Computed values

Compound & Space group & Case & Functional & Remark & Formation energy [eV atom⁻¹] & measured \\
\hline
ZrTiSn2S8 & P2/m & - & MACE-MPA-0 (machine-learned potential) & doubtful: it includes the strain energy of another functional's geometry & -0.82 & - \\
AlInSc$_5$N$_7$ & Cm & - & revPBE & doubtful: it includes the strain energy of another functional's geometry & -1.49 & - \\
SnTiPb$_2$O$_6$ & P4/mmm & - & DFT (r2SCAN) & - & -2.11 & - \\
CuAgLi$_4$As$_2$ & R3m & - & DFT (LDA) & doubtful: it includes the strain energy of another functional's geometry & -0.50 & - \\
Mn$_2$LiNaF$_7$ & Imm2 & - & PBE+U & - & -2.91 & - \\
NbO2 & - & sheet & MACE-MPA-0 (machine-learned potential) & - & -2.36 & - \\
olivine Mg$_2$SiO$_4$ & - & - & PBE+D4 & doubtful: it includes the strain energy of another functional's geometry & -2.84 & formation enthalpy -2178 kJ/mol (forsterite, 298 K) \\
VNbTaSi$_6$ & P2 & - & rev-vdW-DF2 & - & -0.44 & - \\